{"formula": "amorphous InGaZnO4 of low density (5.24 g/cm³)", "case": "Ga atom (bonded to 4 O; 3.96 Å from the defect) at interstitial H (charge -1; as a hydroxyl; nearest metals Zn at 2.4 Å, Zn at 2.4 Å, Ga at 2.6 Å, In at 2.9 Å and In at 3.5 Å)", "xc": "HSE06 on r²SCAN geometries", "remark": "such values missed their lab check; a learned potential made the glass; it may ionize in a larger cell; metals trap two of the electrons, and in HSE06 such forms are almost never as stable as charge +1", "NQCC C_Q for Ga-71 [MHz]": -14.0}